Calculated properties

We ran PET-MAD-S 1.6 (machine-learned potential) on Ti3TaIn2 in P4/mmm, #123 and found that its Hill shear modulus is 29.27 GPa, its Hill-averaged Young's modulus is 79.93 GPa, its c11 is 115.8 GPa, its c12 is 106.3 GPa, its c13 is 79.04 GPa and its c33 is 131.1 GPa.

We ran SevenNet-0+D3(BJ) (machine-learned potential) on Sr4SbAs3H4 in Cm, #8 (remark: doubtful: it relaxed to a cell whose proportions differ from the given one's by over 8%) and found that its Hill shear modulus is 14.00 GPa, its Hill-averaged Young's modulus is 36.57 GPa, its highest Γ-point phonon frequency of the simulation cell is 2348 1/cm, its νH is 0.306, its polycrystalline longitudinal sound velocity is 3.426 km s⁻¹ and its polycrystalline transverse sound velocity is 1.812 km s⁻¹.

We ran PBEsol on SrCaSb in I4/mmm and found that its Hill shear modulus is 25.44 GPa, its Hill-averaged Young's modulus is 61.27 GPa, its c11 is 61.96 GPa, its c12 is 20.31 GPa, its c13 is 15.85 GPa and its c33 is 84.67 GPa.

We ran PET-MAD-S 1.6 (machine-learned potential) on Li2CdSiSe2STe in Cm, #8 and found that its Hill shear modulus is 16.84 GPa, its Hill-averaged Young's modulus is 43.85 GPa, its highest Γ-point phonon frequency of the simulation cell is 483.1 1/cm, its mixing energy relative to Li2CdSiSe3Te and Li2CdSiS3Te in the Cm structure is -2.542 meV atom⁻¹, its νH is 0.302 and its polycrystalline longitudinal sound velocity is 3.846 km s⁻¹.

We ran SevenNet-l3i5 (machine-learned potential) on Si5C3Ge2 in Imm2, #44 and found that its Hill shear modulus is 55.16 GPa, its Hill-averaged Young's modulus is 140.8 GPa, its νH is 0.277, its polycrystalline longitudinal sound velocity is 6.818 km s⁻¹, its polycrystalline transverse sound velocity is 3.789 km s⁻¹ and its Debye temperature from elastic wave velocities is 522.5 K.

When Sb4Te4SeS in P2/m is calculated with MACE-MPA-0+D3(BJ) (machine-learned potential), the Hill shear modulus is 17.74 GPa, the Hill-averaged Young's modulus is 44.83 GPa, the νH is 0.264, the polycrystalline longitudinal sound velocity is 2.975 km s⁻¹, the polycrystalline transverse sound velocity is 1.686 km s⁻¹ and the Debye temperature from elastic wave velocities is 180.6 K.

We ran PBEsol on ordered MgHf0.5Ti0.5O3 in R3, #146 and found that its Hill shear modulus is 81.45 GPa, its Hill-averaged Young's modulus is 208.9 GPa, its highest Γ-point phonon frequency of the simulation cell is 677.9 1/cm, its mixing energy relative to MgTiO3 and MgHfO3 in the R-3 structure is 4.540 meV atom⁻¹, its νH is 0.282 and its polycrystalline longitudinal sound velocity is 6.858 km s⁻¹.

We ran PET-MAD-S 1.6 (machine-learned potential) on ordered Cd0.5Zn0.5S0.25Se0.75 in Amm2, #38 and found that its Hill shear modulus is 21.57 GPa, its Hill-averaged Young's modulus is 57.44 GPa, its highest Γ-point phonon frequency of the simulation cell is 268.2 1/cm, its νH is 0.331, its polycrystalline longitudinal sound velocity is 4.042 km s⁻¹ and its polycrystalline transverse sound velocity is 2.030 km s⁻¹.

We ran PET-OMat-S (machine-learned potential) on Y3Fe2Cd in P4/mmm, #123 and found that its Hill shear modulus is 24.00 GPa, its Hill-averaged Young's modulus is 61.61 GPa, its c11 is 88.06 GPa, its c12 is 17.65 GPa, its c13 is 31.30 GPa and its c33 is 92.46 GPa.

When NaHgSb in P4/nmm, #129 is calculated with PET-OMat-S (machine-learned potential), the Hill shear modulus is 6.45 GPa, the Hill-averaged Young's modulus is 17.70 GPa, the c11 is 30.83 GPa, the c12 is 16.21 GPa, the c13 is 19.15 GPa and the c33 is 38.15 GPa.

We ran PBEsol on Ba2LaAgF8 in I4/mmm and found that its Hill shear modulus is 19.09 GPa, its Hill-averaged Young's modulus is 52.06 GPa, its c11 is 88.75 GPa, its c12 is 48.22 GPa and its c13 is 47.99 GPa.

We ran PET-OMat-S (machine-learned potential) on MgScCu in I4mm, #107 and found that its Hill shear modulus is 31.52 GPa, its Hill-averaged Young's modulus is 80.11 GPa, its c11 is 93.43 GPa, its c12 is 34.55 GPa, its c13 is 47.37 GPa and its c33 is 78.58 GPa.

We ran PET-MAD-S 1.6 (machine-learned potential) on Au2PtZn4 in R-3m and found that its Hill shear modulus is 21.71 GPa, its Hill-averaged Young's modulus is 60.75 GPa, its c11 is 136.7 GPa, its c12 is 104.5 GPa, its c13 is 65.65 GPa and its c33 is 160.3 GPa.

When YAgAl in P-6m2, #187 is calculated with PET-OMAD-S (machine-learned potential), the Hill shear modulus is 39.63 GPa, the Hill-averaged Young's modulus is 100.8 GPa, the c11 is 146.8 GPa, the c12 is 55.90 GPa, the c13 is 45.61 GPa and the c33 is 94.03 GPa.

When Sr3STe2 in P-3m1, #164 is calculated with PET-OMat-S (machine-learned potential), the Hill shear modulus is 22.84 GPa, the Hill-averaged Young's modulus is 56.65 GPa, the c11 is 63.21 GPa, the c12 is 20.32 GPa, the c13 is 24.72 GPa and the c33 is 61.11 GPa.

We ran SevenNet-0+D3(BJ) (machine-learned potential) on BaHfSb2O8 in C2/m, #12 and found that its Hill shear modulus is 24.59 GPa, its Hill-averaged Young's modulus is 60.97 GPa, its νH is 0.240, its polycrystalline longitudinal sound velocity is 3.582 km s⁻¹, its polycrystalline transverse sound velocity is 2.096 km s⁻¹ and its Debye temperature from elastic wave velocities is 269.1 K.